Calculated properties

gas-phase reaction Ir(C5Me5)(CO)2 + H2 → IrH(CO)2 + C5Me5H by r²SCAN-D4//PBE0-D3(BJ) (remark: not checked against measurements; the saddle lies below the separated products; oxidative addition wasn't searched) -> activation enthalpy at 298 K (one step, from separated reactants) 137.7 kJ/mol
gas-phase reaction GaH2F → GaH + HF by ωB97M(2)//PBE0-D3(BJ) (remark: not checked against measurements) -> reaction enthalpy at 298 K 160.5 kJ/mol
substitutional Zr–Te vacancy complex, with Zr at the Mo site, in freestanding monolayer 2H-MoTe₂ by r²SCAN+rVV10 (remark: such values missed their lab check) -> transition level above valence band (+1/0) -0.01 eV, transition level below conduction band (+1/0) 1.19 eV, transition level relative to the vacuum level (+1/0) -5.09 eV, transition level above valence band (0/-1) 0.40 eV, transition level below conduction band (0/-1) 0.77 eV, transition level relative to the vacuum level (0/-1) -4.68 eV
niobium diphosphide (NbP₂) in C2/m by r²SCAN+rVV10//rev-vdW-DF2 (remark: not checked against measurements) -> formation energy (from solid Nb and black phosphorus) -0.8 eV/atom
antipolar o-HfO₂ (001) film (Pbca, freestanding, 6 cation layers thick), indexing cell 10.0 × 5.2 × 5.0 Å, biaxial strain: -1.5%, adsorbates: none by r²SCAN+rVV10 (remark: the same calculation in HSE06 missed its lab check; the k-mesh can miss a band edge) -> ionisation energy (from the bulk band edge, mean of both faces) 7.79 eV
clean Si(001)-(2×1) surface, band of the antisymmetric deformation of SnH3 bonded to Si (2 modes per cell) at the reacting site after the step SnH4(g) → SnH3* + H* (at the two atoms of one dimer (bare Si and bare Si)), supercell cross-section 2.4 nm² by rev-vdW-DF2 (remark: the product may have lower forms) -> harmonic wavenumber (intensity-weighted mean) 681 cm-1
amorphous InGaZnO₄ with a low mass density of 5.53 g cm⁻³, Ga atom (bonded to 4 O; 3.58 Å from the defect) at an O vacancy holding one H (charge -1; as H on metal; the missing O was bonded to 1 In, 1 Ga and 2 Zn; nearest metals Ga at 1.9 Å, Zn at 2.0 Å, In at 2.2 Å, Zn at 2.7 Å and Ga at 3.5 Å) by LAK on r²SCAN geometries (remark: such values missed their lab check; a learned potential made the glass; it may ionize in a larger cell; metals trap two of the electrons, and in HSE06 such forms are almost never as stable as charge +1) -> quadrupole coupling C_Q of ⁷¹Ga 16.0 MHz
MgO(100) slab with 2.8 HF per nm² adsorbed on its originally bare surface, removal of one surface atom as MgF2(g), 1.41 nm^2 surface supercell by HSE06//r²SCAN+rVV10 (remark: not checked against measurements; a rebuilt layer, which a real surface needn't reach; an upper bound) -> removal energy (at the easiest site found, with any ligands taken from the surface) 3.81 eV
Langmuir–Hinshelwood reaction of Cu(acac)2 with atomic oxygen to give Cu(CH₃C(O)CHC(CH₂)O)(acac)* and OH* on the Cu(111) facet, acac: acetylacetonate by rev-vdW-DF2 (remark: this method missed its lab check; the barrier may be too low, as DFT didn't follow the whole path; a lower minimum lies just before the saddle) -> activation barrier from the separately adsorbed reactants 0.40 eV
antipolar o-ZrO₂ (211) film (Pbca, freestanding, 5 cation layers thick), reference cell for hkl: 10.1 × 5.3 × 5.1 Å, adsorbate loading per face: 4 H₂O per 91 Å² by r²SCAN+rVV10 (remark: this method missed its lab check) -> surface energy (mean of both faces, relative to the crystal and free H2O at 0 K) 0.4 J/m2, energy change from the bare film (per H2O taken up, negative if favorable) -1.500 eV
formation of CH₃N(CH₃)SiH₂SiH₃ from SiH₃N(CH₃)₂ and SiH₂ via gas-phase insertion by ωB97X-D3(BJ) -> Hirshfeld charge on the less positive Si at the reaction site in the product 0.19 e, Hirshfeld charge on the more positive Si at the reaction site in the product 0.26 e
AlEt3 adsorbed on dried amorphous SiO2, with strained, exposed Si and 1.4 free OH per nm², coverage 0.69 × 10¹⁴ cm⁻², molecular state by r²SCAN+rVV10 (remark: one small patch, and a learned potential made the glass; the surface is metastable, as it has a lower form; at best metastable, as a reacted form is lower in r2SCAN+rVV10) -> deformation energy of the surface 0.10 eV, deformation energy of the adsorbate 0.25 eV, interaction energy of the deformed adsorbate and surface -1.56 eV, nonlocal dispersion term of the adsorption energy -0.45 eV
loss of one H atom from adsorbed SiH₂N(CH₃)₂ to the surface, forming SiHN(CH₃)₂* and H*, on Si-terminated NiSi₂(111) by rev-vdW-DF2 -> Si-H distance in the transition state (breaking bond) 1.67 Å, magnitude of the transition state's imaginary frequency (rigid slab) 249 cm-1, net Bader charge on the adsorbate in the transition state -0.21 e, zero-point correction to the forward barrier -0.09 eV
MoSe₂/WSe₂/MoSe₂ trilayer with AbA BcB AbA stacking (bottom to top), site order bottom to top, uppercase = anion, coherently strained layers by r²SCAN+rVV10 (remark: not checked against measurements) -> share of the conduction band minimum on layer 2 from the bottom 0.00 %, share of the conduction band minimum on layer 3 from the bottom 50 %
a-Si₃N₄ with 4.3 NH₂/nm² and 4.3 NH/nm², reaction Mo(CO)6 → Mo(CO)5* + CO at a full inhibitor layer of 1,2,4-triazole (bound by triazole + NH2* → C2H2N3* + NH3; 3.4 per nm²), less one molecule per cell,, simulation cell cross-section 1.16 nm² by optB88-vdW//r²SCAN+rVV10 (remark: not checked against measurements; its edge-sharing tetrahedra may be unusually reactive; one patch of a glass that a learned potential made; the slab has a lower form) -> transition-state energy (relative to the separated reactants) 0.70 eV, activation barrier (from the adsorbed state) 1.58 eV, shift of the transition-state energy by the inhibitor (inhibited less uninhibited surface, each at its best site) 0.27 eV, reaction energy (from the separated reactants to the adsorbed products) 0.05 eV, reaction energy (from the separated reactants to the separated products) 0.20 eV
indium phosphide (InP), Si incorporated on the P sublattice, most stable configuration of each charge state by DFT-r2SCAN -> relaxation volume (charge 0) 4.5 Å³, slope of the formation energy with tensile biaxial strain in the (001) plane (charge 0) -18 meV/%, slope of the formation energy with tensile strain under uniaxial stress along [110] (charge 0, minimum over orientations) -27 meV/%, slope of the formation energy with tensile strain under uniaxial stress along [110] (charge 0, maximum over orientations) 10 meV/%
gas-phase dissociation MoCl4(OtBu)⁺ (rearranged) → MoCl3(OtBu)⁺ + Cl by ωB97M-V//ωB97X-D3(BJ) (remark: not checked against measurements) -> dissociation energy at 0 K 1.95 eV
CoCp(CO)2 adsorbed on Ru(0001), with a quarter layer of O in hcp hollows (2×2), coverage 0.99 × 10¹⁴ cm⁻², molecular state by r²SCAN+rVV10 (remark: not checked against measurements) -> adsorption energy (negative if bound) -3.42 eV
gaseous AsH2(OH), name: hydroxyarsine by ωB97M-V//ωB97X-D3(BJ) -> As 4p share of the orbital emptied by vertical ionization 62 %, H 1s share of the orbital emptied by vertical ionization 17 %, As 4s share of the orbital emptied by vertical ionization 16 %, O 2p share of the orbital emptied by vertical ionization 4 %, root-mean-square radius of the orbital emptied by vertical ionization 1.5 Å
amorphous-phase HfSiO₄, one He atom, passing through a ring of 3 Hf, 2 Si and 5 O at one periodic cell's bottleneck, centred 2.01 Å from the nearest atom of the undisturbed structure, closest contact 2.28 Å between He of the gas and O of the glass by transition-state theory on r²SCAN+rVV10 (remark: not checked against measurements; a learned potential made the glass; uncertain by an order of magnitude or more; a real film may be far more permeable) -> log10 of the permeability in mol/(m s Pa) (that cell's, dilute gas, 25 °C) -21.7, log10 of the permeability in mol/(m s Pa) (that cell's, dilute gas, 200 °C) -18.6, log10 of the permeability in mol/(m s Pa) (that cell's, dilute gas, 400 °C) -17.0, log10 of the permeability in mol/(m s Pa) (that cell's, dilute gas, 900 °C) -15.3
e + WSF₂ → F + WSF+ + 2e (dissociative ionization, gas phase) by B2GP-PLYP-D3(BJ)//ωB97X-D3(BJ) (remark: not checked against measurements; spin-contaminated) -> thermochemical threshold energy at 0 K 14.57 eV
amorphous-phase Si₄O₅N₂, reaction Si-O + NH3 → Si-NH2 + H-O of one molecule with one Si-O bond, single site chosen for a low-energy transition state: bond length 1.65 Å, Si under attack with 2 O and 2 N neighbors, departing O with 2 Si neighbors and a bond angle of 91° by transition-state theory on r²SCAN+rVV10 (remark: not checked against measurements; a learned potential made the glass; may be several orders of magnitude too high; no tunnelling or back reaction) -> log10 of the rate constant in s⁻¹ (once the molecule is beside the bond, 25 °C) 5.2, log10 of the rate per bond in s⁻¹ (in equilibrium with the gas at 1 bar, 25 °C) 0.6
the aqueous cleavage of the Ti-N bond of Ti(OOH)(OH)2-NHTi(OH)3 (a cluster model of titanium nitride in peroxide) by OH⁻, 3 further explicit waters, etchant at 1 mol/L, hydrolysis by PBE0-D3(BJ)/SMD//B3LYP-D4 (remark: this method missed its lab check; the change with temperature is unreliable; the metal has fewer neighbors than in many solids, so may react far more easily than its film; the metal may hold too few waters; ωB97M-V's barriers on metals are below measured ones; forms with a further bridge, which can be much lower, were left out) -> log10 of the Eyring rate per bond in s⁻¹ (80 °C, 1 mol/L of etchant) 11.6
(0001) face of bare cobalt, ordered monolayer of the phosphonic acid C4H11O3P (R-PO(OH)2 → RPO3H* + ½ H2, R = butyl), Γ = 3.17 molecules nm⁻², 1/cell by rev-vdW-DF2 (remark: this kind of calculation missed its lab check) -> monolayer thickness (from the uncoated surface's top atom to the molecules', not counting H) 5.3 Å